Computed values

Task: estimate the DD-RSH-CAM result for a vacant Se site in tetragonal LaBiOSe2 [P4/nmm] (Wyckoff 2c, x = 0.25, y = 0.25, z = 0.81) (remark: further charges may be stable; By its imaginary polar vibration the perfect crystal would distort at 0 K, and these numbers are for the undistorted form).
Answer: ε(+2/+1) − Ev 0.92 eV, Ec − ε(+2/+1) 0.00 eV, ε(+1/0) − Ev 0.92 eV and Ec − ε(+1/0) 0.00 eV

Task: estimate the HSE06 result for a (11-20)-oriented surface of trigonal ordered MgSe0.5S0.5 [P3m1] (Mg2SeS-terminated, with Mg2SeS beneath, from the bulk band edges).
Answer: ionization potential (IP) 6.89 eV

Q: What does r2SCAN with HSE06 band edges give for vanadium at the Y position in orthorhombic YB3O6 (yttrium metaborate) [Ibam]?
A: The no. of unpaired electrons for defect charge +2 is 0.00, the no. of unpaired electrons for defect charge +1 is 1, the no. of unpaired electrons for defect charge 0 is 2 and the no. of unpaired electrons for defect charge -1 is 3.

Task: estimate the r2SCAN result for the (010) surface of YWN3 [Ama2] (ending in N over W).
Answer: calculated surface bandgap Eg 1.77 eV

Task: estimate the r2SCAN+rVV10 result for a statistically disordered mixed crystal of Mn0.133Al0.867Sb [F-43m].
Answer: average volume per atom 29.2 A^3/atom

Q: What does r2SCAN give for the (110) surface of Gd3Y13O24 [C2] (ending in YO3 over 2 Y and, on the other side, ending in O over GdO)?
A: The γ_avg is 1.32 J m-2, the height of occupied surface states above the valence-band maximum (VBM) is 0.27 eV, the E_CBM − ESS (lowest unoccupied surface state) is 0.68 eV and the half the trace of the mean surface stress tensor (tensile positive) is 0.3 N/m.

Q: What does r2SCAN with HSE06 band edges give for an O antisite on the F site in triclinic BaY2Si2O7F2 [P-1] (Wyckoff site 2i, x = 0.35, y = 0.48, z = 0.07) (remark: further charges may be stable)?
A: The ε(0/−1) − Ev is 1.93 eV and the Ec − ε(0/−1) is 5.00 eV.

Task: estimate the HSE06 result for C on Al's site next to Si on Al's site in α-Al2O3 [R-3c] (remark: C_Al–Si_Al(-2) has rearranged away from the named sites; the host may rearrange around C_Al–Si_Al(-2)).
Answer: total magnetization for charge state q = -2 0 μ_B

Task: estimate the HSE06 result for a vacant N site in beta-calcium nitride (remark: further charges may be stable).
Answer: ε(+2/+1) − Ev 0.79 eV, Ec − ε(+2/+1) 0.92 eV, ε(+1/0) − Ev 1.70 eV and Ec − ε(+1/0) 0.02 eV

Task: estimate the r2SCAN+rVV10 with HSE06 band edges result for H vacancy in C5H5AgClN3O3 [P21212] (site 4c at 0.26 0.53 0.7).
Answer: ZPL of the conduction-band-to-defect transition (initial charge state 0) 1.91 eV, reorganization energy for electron capture by the q = 0 defect 0.41 eV, average phonon energy ⟨ħω⟩ for electron trapping at a defect of charge 0 67 meV, classical barrier for electron capture by multiphonon emission at a center of charge 0 1.36 eV, PL peak position for radiative electron capture by the 0 charge state 1.50 eV and emission FWHM at 300 K for electron capture in charge state 0 0.42 eV

Task: estimate the r2SCAN result for the Mn_Si + Si_Mn antisite pair in orthorhombic ZrMnSi [Pnma] (charge: 0).
Answer: ΔE for site exchange of a nearby atom pair 2.86 eV

Task: estimate the r2SCAN with HSE06 band edges result for Ge at the Si position in monoclinic Ti2Pt2SnSi [Pm] (Wyckoff position 1b at (0.62, 0.5, 0.37), most favourable chemical potential limit for the defect) (remark: Its formation energy is below zero at every Fermi level, so either the crystal takes up this defect in bulk, or a competing phase that would limit it isn't listed).
Answer: formation energy (EF = Eg/2) -0.12 eV

Task: estimate the r2SCAN with HSE06 band edges result for a vacant Tb site in half-Heusler TbPtSb (remark: 4f levels left out).
Answer: ε(0/−1) − Ev 0.01 eV, Ec − ε(0/−1) 0.80 eV, ε(−1/−2) − Ev 0.05 eV, Ec − ε(−1/−2) 0.77 eV, ε(−2/−3) − Ev 0.11 eV and Ec − ε(−2/−3) 0.70 eV

Q: What does r2SCAN give for the (100) surface of V5As4 [I4/m] (ending in As over V)?
A: The surface energy σ is 1.22 J m-2.

Q: What does r2SCAN on a learned potential's paths give for migration of the Ga vacancy in GaN (gallium nitride) (ion charge: 3, path: the easiest)?
A: The migration energy ΔEm is 1.99 eV.

Task: estimate the r2SCAN with HSE06 band edges result for Br on Se's site in beta-Ga2Se3 [Cc] (site 4a at 0.13 0.41 0.36, in the growth that favours it most).
Answer: formation energy in the +1 charge state with the Fermi level at the valence band maximum -0.51 eV and formation energy in the -1 charge state with the Fermi level at the valence band maximum 3.13 eV